First-principles data

Formula, Symmetry, Theory, Result, lab value
β-TaLi₃O₄, -, r²SCAN, average volume of lithium atoms by Bader partitioning 3.0 Å^3; average volume of tantalum atoms by Bader partitioning 9.0 Å^3; average volume of oxygen atoms by Bader partitioning 14.1 Å^3, -
Y4ZrSi3, P-31m, r²SCAN, "bare plasma frequency ωpl 2.08 eV; root-mean-square Fermi velocity 2.80 ×10⁵ m/s; product of resistivity and mean free path 34.4 ×10⁻¹⁶ Ω m²; ωp,min 1.82 eV; highest plasma frequency ωp in any direction 2.21 eV; resistivity–mean free path product along the best axis 30.9 ×10⁻¹⁶ Ω m²", -
InAgGeSe₄, I4̄, r2SCAN with spin–orbit coupling, valence-band split-off energy 0.27 eV; SOC-induced valence-band spin splitting 0.00 meV; coefficient α of the SOC-induced valence-band spin splitting 0.06 eV Å; conduction-electron spin splitting 0.00 meV, -
KLaFeC₆N₆, P3̄1c, r²SCAN, Fe 3d electron count per atom (filled states) 6.8; occupied Fe 3d band center relative to the valence band maximum -1.42 eV; C 2p electron count per atom (filled states) 2.4; occupied C 2p band center relative to the valence band maximum -3.78 eV; N 2p electron count per atom (filled states) 3.7; occupied N 2p band center relative to the valence band maximum -3.40 eV, -
Ga₄Pd₅Ca₂, Fmmm, r²SCAN, ρλ figure of merit along the worst transport axis 30.1 ×10⁻¹⁶ Ω m², -
Ga₁₃Ag₂, R3̄m, r²SCAN, real part of the dielectric function at 633 nm -22; imaginary dielectric function ε2(633 nm) 40, -
C₁₄H₁₈BrNO₃S, P1̄, r2SCAN+rVV10 shifted to the HSE06 gap, zero-frequency electronic refractive index 1.71; optical dielectric constant 2.93; optical constant n at 589 nm 1.74; birefringence in the long-wavelength limit 0.164; birefringence value (Δn) at λ = 589 nm 0.182; Abbe value 36, -
Cu₅Pt₆Si, Cmmm, r²SCAN, mean interband ε″ (800–2500 nm) 29, -
Zr5TaRu6, Immm, r²SCAN, average volume of zirconium atoms by Bader partitioning 12.9 Å^3; average volume of tantalum atoms by Bader partitioning 14.5 Å^3; average volume of ruthenium atoms by Bader partitioning 20.9 Å^3, -
La₆CO₅, C2/m, r²SCAN, bulk modulus B 126 GPa, -
TaInSr₂O₆, C2/m, r²SCAN, average volume of strontium atoms by Bader partitioning 16.3 Å^3; average volume of indium atoms by Bader partitioning 11.0 Å^3; average volume of tantalum atoms by Bader partitioning 8.8 Å^3; average volume of oxygen atoms by Bader partitioning 13.7 Å^3, -
ZnSr₂Na₂, I4/mmm, r²SCAN, dNN(Sr–Zn) 3.35 Å; nearest-neighbour Na–Na distance 3.69 Å, -
W₃CsCl₉, P3̄, r2SCAN+U+rVV10, first-order pressure coefficient of the electronic gap -33.3 meV/GPa; calculated dE_g/d ln V 0.58 eV; calculated logarithmic volume derivative of the minimum direct bandgap 0.41 eV; slope of ln(magnetic moment) vs. ln(volume) 0.54; hydrostatic bulk modulus 17.3 GPa, -
WTaRbO₆, Imma, r2SCAN with spin–orbit coupling, r2SCAN gap with SOC 3.14 eV, WTaRbO6 (Fd-3m): band gap = 3.8 eV (powder)
Au₄ZrSc₅, P4/mmm, r²SCAN, real part of the dielectric function at 633 nm -4.2; imaginary dielectric function ε2(633 nm) 9.0, -
TiGdO₃, Pnma, r2SCAN+U, O 2p electron count per atom (filled states) 4.9; occupied O 2p band center relative to the valence band maximum -4.93 eV, -